Formula  Space group  Functional  Remark  ΔH$_{mix}$ relative to MgScCu$_{4}$ (F$\bar{4}$3m) and MgScAg$_{4}$ (F$\bar{4}$3m) [meV atom⁻¹]
MgScCu2Ag2  Imm2  WC  doubtful: it includes the strain energy of another functional's geometry  30.85